Task: estimate the r²SCAN+rVV10 result for TiTaTe4 (P-3m1).
Answer: resistivity × MFP, worst axis 95.9 ×10⁻¹⁶ Ω m²

Q: What does r2SCAN meta-GGA give for Hf4RhAu (P4/mmm)?
A: The resistivity × MFP, worst axis is 35.0 ×10⁻¹⁶ Ω m².

Q: What does r2SCAN meta-GGA give for Nb<sub>2</sub>PtGa (No. 47)?
A: The resistivity × MFP, worst axis is 18.1 ×10⁻¹⁶ Ω m².

Q: What does r2SCAN meta-GGA give for LaFeN3 (P-1)?
A: The resistivity × MFP, worst axis is 861 ×10⁻¹⁶ Ω m².

Task: estimate the r2SCAN meta-GGA result for Ti<sub>2</sub>Pt<sub>3</sub>Al (No. 65).
Answer: resistivity × MFP, worst axis 21.2 ×10⁻¹⁶ Ω m² and spin polarisation of the current 23 %

Q: What does r²SCAN+rVV10 give for Ba<sub>2</sub>PtSb<sub>3</sub> (No. 69)?
A: The resistivity × MFP, worst axis is 122 ×10⁻¹⁶ Ω m².

Q: What does r2SCAN meta-GGA give for Sr<sub>4</sub>PtAg (No. 123)?
A: The resistivity × MFP, worst axis is 26.7 ×10⁻¹⁶ Ω m².

Q: What does r2SCAN meta-GGA give for La2Rh (Cmcm)?
A: The resistivity × MFP, worst axis is 24.2 ×10⁻¹⁶ Ω m².

Q: What does r2SCAN meta-GGA give for Ta<sub>2</sub>Rh<sub>5</sub>Ga (No. 55)?
A: The resistivity × MFP, worst axis is 88.4 ×10⁻¹⁶ Ω m².

Q: What does r2SCAN meta-GGA give for Sr<sub>4</sub>Ca<sub>3</sub> (No. 71)?
A: The resistivity × MFP, worst axis is 82.1 ×10⁻¹⁶ Ω m².

Q: What does r2SCAN meta-GGA give for Sc<sub>2</sub>MgHf (No. 160)?
A: The resistivity × MFP, worst axis is 64.7 ×10⁻¹⁶ Ω m².

Task: estimate the r2SCAN meta-GGA result for La<sub>2</sub>ZnIn<sub>2</sub> (No. 12).
Answer: resistivity × MFP, worst axis 42.4 ×10⁻¹⁶ Ω m² and spin polarisation of the current 7 %

Task: estimate the r²SCAN+rVV10 result for Sr<sub>2</sub>AgAuBi<sub>2</sub> (No. 156).
Answer: resistivity × MFP, worst axis 919 ×10⁻¹⁶ Ω m²

Task: estimate the r2SCAN meta-GGA result for Yb<sub>3</sub>Ir<sub>3</sub>Ga<sub>8</sub> (No. 71).
Answer: resistivity × MFP, worst axis 28.0 ×10⁻¹⁶ Ω m² and spin polarisation of the current 15 %

Q: What does r²SCAN+rVV10 give for HgIn<sub>6</sub>Te<sub>4</sub> (No. 2)?
A: The resistivity × MFP, worst axis is 34.7 ×10⁻¹⁶ Ω m².

Q: What does r2SCAN meta-GGA give for TiCu4Zn3 (P4/mmm)?
A: The resistivity × MFP, worst axis is 15.1 ×10⁻¹⁶ Ω m².

Task: estimate the r2SCAN meta-GGA result for CrCoPt<sub>2</sub> (No. 123).
Answer: resistivity × MFP, worst axis 13.3 ×10⁻¹⁶ Ω m² and spin polarisation of the current 40 %

Task: estimate the r2SCAN meta-GGA result for OsGe<sub>2</sub> (No. 12).
Answer: resistivity × MFP, worst axis 424 ×10⁻¹⁶ Ω m²

Task: estimate the r²SCAN+rVV10 result for BiSn<sub>4</sub>Te<sub>2</sub>Se (No. 10).
Answer: resistivity × MFP, worst axis 22.5 ×10⁻¹⁶ Ω m²

Task: estimate the r2SCAN meta-GGA result for Cu6Zn3Al (P21/m).
Answer: resistivity × MFP, worst axis 9.24 ×10⁻¹⁶ Ω m²

Task: estimate the r2SCAN meta-GGA result for Mg4ZnGa5 (P4/mmm).
Answer: resistivity × MFP, worst axis 10.3 ×10⁻¹⁶ Ω m²

Q: What does r2SCAN meta-GGA give for Ca<sub>3</sub>Au<sub>4</sub>Al<sub>4</sub> (No. 71)?
A: The resistivity × MFP, worst axis is 21.3 ×10⁻¹⁶ Ω m².

Task: estimate the r2SCAN meta-GGA result for La<sub>3</sub>NiAl<sub>4</sub> (No. 59).
Answer: resistivity × MFP, worst axis 29.1 ×10⁻¹⁶ Ω m²

Task: estimate the r2SCAN meta-GGA result for VCo<sub>7</sub> (No. 187).
Answer: resistivity × MFP, worst axis 12.1 ×10⁻¹⁶ Ω m² and spin polarisation of the current 2 %

Q: What does r2SCAN meta-GGA give for Hf<sub>5</sub>Si<sub>3</sub> (No. 140)?
A: The resistivity × MFP, worst axis is 21.4 ×10⁻¹⁶ Ω m².

Q: What does r2SCAN meta-GGA give for LaZn (No. 63)?
A: The resistivity × MFP, worst axis is 29.8 ×10⁻¹⁶ Ω m² and the spin polarisation of the current is -12 %.

Task: estimate the r2SCAN meta-GGA result for Zr<sub>2</sub>Ta<sub>3</sub>Si<sub>4</sub> (No. 14).
Answer: resistivity × MFP, worst axis 26.7 ×10⁻¹⁶ Ω m²

Q: What does r2SCAN meta-GGA give for Pd4In3Al (P4/mmm)?
A: The resistivity × MFP, worst axis is 12.1 ×10⁻¹⁶ Ω m².

Q: What does r2SCAN meta-GGA give for Sr<sub>2</sub>Cu<sub>3</sub>GaSn<sub>4</sub> (No. 115)?
A: The resistivity × MFP, worst axis is 35.5 ×10⁻¹⁶ Ω m².

Task: estimate the r2SCAN meta-GGA result for Hf<sub>3</sub>Ru<sub>4</sub>Ga (No. 166).
Answer: resistivity × MFP, worst axis 16.8 ×10⁻¹⁶ Ω m²

Q: What does r2SCAN meta-GGA give for Ba<sub>2</sub>Cu<sub>3</sub>AlGe<sub>4</sub> (No. 115)?
A: The resistivity × MFP, worst axis is 48.4 ×10⁻¹⁶ Ω m².

Q: What does r2SCAN meta-GGA give for Zr3Pd2PtZn3 (P-62m)?
A: The resistivity × MFP, worst axis is 22.4 ×10⁻¹⁶ Ω m².